Calculated properties

Q: What does TASK give for an O vacancy with added F near the interface of SiO2 on Si0.75Ge0.25(001) strained to Si (0.3 Å into the Si0.75Ge0.25 from interface 1) (remark: one site in one model; the same calculation in HSE06 missed its lab check)?
A: The (+1/-1) charge transition level above the VBM of Si0.75Ge0.25 is 0.35 eV.